| formula | space group | case | experiment | theory | result |
|---|---|---|---|---|---|
| SnO2 | I-42d | neutral hydrogen at an interstitial site, 24-atom cell | - | r²SCAN | maximum atomic displacement in the host lattice 0.207 Å |
| CaO | - | (001) facet, 19.4 Å film | CaO (Fm-3m): mean surface energy 1.31 J/m² (heat of solution) | PBE | specific surface energy 0.6 J/m² |